| Compound | Case | Method | Remark | Result |
|---|---|---|---|---|
| Mg-doped m-Hf<sub>0.5</sub>Zr<sub>0.5</sub>O<sub>2</sub> (P21/c), 3.12 cat% Mg, with 1.56% compensating O vacancies | epitaxial constraint: polar phase (111), biaxial strain +1%, orientation of lowest energy for this phase, 1 SQS, Zr<sub>16</sub>Hf<sub>15</sub>MgO<sub>63</sub> | r2SCAN+rVV10 | - | mean Born effective charge of Mg 2.28 e; mean Born effective charge of Hf 5.17 e; mean Born effective charge of Zr 5.25 e; mean Born effective charge of O -2.60 e |
| tetragonal (P42/nmc) HfO2 with Mg on 3.12% of the cation sites and compensating vacancies on 1.56% of the O sites | clamped to the polar phase's (111) plane at +2% biaxial strain, in its own lowest orientation, one quasi-random Hf31MgO63 cell | r2SCAN+rVV10 | the tetragonal cell is distorted, and is tetragonal only on average | mean Born effective charge of Mg 2.27 e; mean Born effective charge of Hf 5.16 e; mean Born effective charge of O -2.57 e |
| Pca2₁ Hf<sub>0.5</sub>Zr<sub>0.5</sub>O<sub>2</sub> with 6.25% Mg on cation sites, compensated by vacancies on 3.12% of O sites | cell and ions relaxed to zero stress, single Hf<sub>15</sub>Zr<sub>15</sub>Mg<sub>2</sub>O<sub>62</sub> SQS cell | r2SCAN+rVV10 | - | mean Born effective charge of Mg 2.28 e; mean Born effective charge of Hf 5.17 e; mean Born effective charge of Zr 5.28 e; mean Born effective charge of O -2.60 e |